Simulation summary

* Co5 Mn4 (space group I4/mmm): DFT-r2SCAN formation energy -0.12 eV/atom
* Mo5 Ni1 (space group C2/m): MACE-MPA-0 (machine-learned potential) volume 15.1 Å³/atom
* Po3 Te1 Y4 (space group Pm-3m): DFT-r2SCAN bulk modulus 59 GPa
* Cr2 Hf1 N1 (space group Amm2): RPA@PBEsol (remark: doubtful: it includes the strain energy of another functional's geometry) energy relative to the Cmmm order 235.3 meV/atom
* As4 K1 N3 O6 (space group P6/mmm): SOGGA calculated smallest direct gap 3.285 eV
* Hg2 Mg1 S3 (space group Cm), Cm atomic arrangement: PET-OMAD-S (machine-learned potential) transverse speed of sound in a polycrystal 1.620 km/s, elastic Debye temperature 187.8 K
* orthorhombic PdSi: optPBE-vdW density of states within about 0.2 eV of the Fermi level 0.258 states/eV per atom
* Co2 Fe1 Si1 (space group P4/mmm): DFT-r2SCAN (remark: doubtful: it includes the strain energy of another functional's geometry) energy relative to the Fm-3m order 151.7 meV/atom
* ordered GeSe0.5Te0.5 (space group Cm): DFT-HSE06 mean electron effective mass 0.27 m_e
* K2 O6 Ta1 Zr1 (space group Fm-3m): DFT-PBEsol formation energy -2.65 eV/atom
* RuIr8 (space group I4/mmm), +3% uniaxial strain along [100]: DFT-PBEsol density of states within about 0.2 eV of the Fermi level 0.875 states/eV per atom, energy relative to the unstrained cell 22.01 meV/atom, uniaxial stress, positive in tension 16.07 GPa
* Ag5 Cr1 (space group C2/m): DFT-PBEsol volume 16.4 Å³/atom
* Cd1 Hg1 Mg1 S3 (space group P3m1), same cell size and shape as MgHgZnS3: DFT (LDA) mean electron effective mass 0.12 m_e
* Ru3Ir2Cu2 (space group R-3m): DFT-r2SCAN density 14.48 g/cm³, mean distance to the nearest neighbour 2.639 Å, lattice constant a 2.675 Å, lattice constant c 45.21 Å, mean distance from the Cu site to its 12 nearest neighbours 2.661 Å
* O1 P1 Pt1 Y1 (space group P4/nmm): DFT-r2SCAN formation energy -2.06 eV/atom
* C2I4O2Pt2 (space group C2/c): rev-vdW-DF2 calculated band gap 1.53 eV